diffusion of the interstitial C along the Σ5 (310)[001] symmetric tilt grain boundary in fluorite CoSi2 by RPBE (remark: not checked against measurements; the defect's lowest form includes an antisite, and might come apart; some host atoms leave their sites in the lowest form) => minimum migration barrier over directions, relative to the bulk value 0.29 eV, migration barrier in the easiest direction minus the bulk's, plus the segregation energy -0.92 eV